Computed values

Formula	System	Method	Remark	Result
otherwise H-covered InN(0001)-(2×2) N-adatom surface	reaction OH* + H* → H2O(g) (recombinative desorption) at an adatom and the nearest rest atom (N-H and In-OH), 1.30 nm² cell	r2SCAN+rVV10	not checked against measurements; a structure isn't fully relaxed	E_rxn to fully separated products 3.26 eV; desorption energy of the volatile product 0.84 eV
hydroxylated bixbyite In2O3(111), with 3.4 bridging OH per nm²	reaction O-H* + WF6 → O-WF5* + HF (first ligand exchange), 1.78 nm² cell	rev-vdW-DF2//r2SCAN+rVV10	not checked against measurements	overall reaction energy at the best site found, separated reactants to separated products -1.11 eV